Relaxed structures from a DFT study of the reaction Si2Cl6* → SiCl2SiCl3* + Cl* on Si-terminated TaSi2(10-12) precovered with 6.5 CH3 per nm²

They can include metastable forms and reference structures, such as a clean host or a free molecule. Learned potentials proposed many of the starting structures, and made any amorphous part.

A slab (C10H30Si60Ta27), relaxed in rev-vdW-DF2 with the first 45 atoms held:
127
Lattice="14.3049 0 0 -4.6427 10.6756 0 0 0 27.5" pbc="T T F"
Si 10.787 1.638 6
Si 6.519 2.264 6.038
Si -0.298 5.197 6
Si 9.74 5.822 6.038
Si 2.923 8.755 6
Si -1.344 9.381 6.038
Si 13.721 0.529 6.488
Si 2.636 4.087 6.488
Si 5.857 7.646 6.488
Ta 8.317 0.564 6.88
Si 4.068 1.101 6.86
Ta 11.538 4.123 6.88
Si 7.289 4.66 6.86
Ta 0.454 7.681 6.88
Si 10.509 8.218 6.86
Ta 0.257 3.004 7.31
Ta 3.478 6.563 7.31
Ta 6.698 10.121 7.31
Ta 1.67 0.107 7.74
Ta 4.891 3.665 7.74
Ta 8.112 7.224 7.74
Si 9.069 3.049 7.759
Si -2.015 6.607 7.759
Si 1.205 10.166 7.759
Si 12.182 1.921 8.132
Si 1.098 5.48 8.132
Si 4.319 9.038 8.132
Si 6.761 2.045 8.581
Si 2.493 2.671 8.62
Si 9.981 5.604 8.581
Si 5.714 6.229 8.62
Si -1.103 9.162 8.581
Si 8.935 9.788 8.62
Si 9.695 0.936 9.069
Si -1.389 4.494 9.069
Si 1.831 8.053 9.069
Si 0.042 1.508 9.442
Si 3.263 5.067 9.442
Si 6.483 8.625 9.442
Ta 4.291 0.971 9.461
Ta 7.512 4.53 9.461
Ta 10.733 8.088 9.461
Ta 10.536 3.411 9.891
Ta -0.548 6.97 9.891
Ta 2.672 10.528 9.891
Si 5.062 3.467 10.313
Ta 0.878 4.093 10.28
Si 8.27 7.014 10.304
Ta 4.079 7.622 10.262
Si -2.836 10.576 10.297
Ta 11.96 0.528 10.393
Si 8.139 2.325 10.677
Si 11.401 5.866 10.695
Si 0.316 9.43 10.68
Si 12.808 3.115 11.102
Si 1.688 6.644 11.13
Si 4.934 10.213 11.174
Si 2.712 2.492 11.264
Si 5.909 6.027 11.264
Si 9.073 9.631 11.438
Si 5.644 1.385 11.775
Si 8.881 4.921 11.784
Si -2.239 8.494 11.794
Ta 0.339 1.476 11.972
Ta 3.484 4.985 11.964
Ta 6.665 8.492 11.99
Si 10.277 1.884 12.061
Si -0.719 5.47 12.132
Si 2.496 9.005 12.17
Ta 3.298 0.242 12.313
Ta 9.732 7.331 12.349
Ta 6.538 3.803 12.391
Ta 7.911 0.831 12.782
Ta 11.216 4.341 12.802
Ta 0.069 7.961 12.785
Si 1.16 4.032 12.855
Si 4.255 7.369 12.85
Si 12.327 1.21 13.165
Si 7.378 6.337 13.22
Si 4.15 2.812 13.259
Si -3.669 9.978 13.298
Si 8.855 3.13 13.549
Si 0.926 10.306 13.548
Si -2.279 6.727 13.558
Si 1.972 6.403 13.743
Si 4.829 9.564 13.735
Si -0.863 3.297 13.897
H 6.231 4.264 14.517
C 6.607 5.328 14.681
C 11.903 0.533 14.903
H 7.572 0.858 14.876
H 10.865 4.364 14.882
H -0.266 7.948 14.889
H 7.381 10.117 14.944
C 6.521 0.416 15.022
C 9.857 3.832 15.034
H 5.704 5.861 15.018
C -1.264 7.403 15.045
C 3.619 2.444 15.08
H 10.864 0.782 15.164
H 2.581 2.786 15.209
C -3.908 9.704 15.186
H 3.663 1.381 15.358
H 5.954 1.235 15.482
H 7.321 5.234 15.511
H 10.024 8.709 15.468
H 12.571 0.985 15.649
H 9.282 4.587 15.585
C 2.303 6.056 15.601
H -1.849 8.116 15.638
C 4.797 9.12 15.618
H 9.693 10.46 15.558
H 10.118 2.999 15.704
H 3.099 5.311 15.747
H -0.982 6.543 15.671
H -2.943 9.885 15.686
H 4.259 3.014 15.776
C -0.497 3.208 15.777
H 2.065 10.3 15.764
H 5.58 8.382 15.852
H 3.822 8.683 15.882
H 0.223 2.412 16.024
H -0.062 4.167 16.098
H 1.39 5.692 16.097
H 2.6 6.99 16.102
H 4.952 10.009 16.247
H 12.888 3.047 16.36
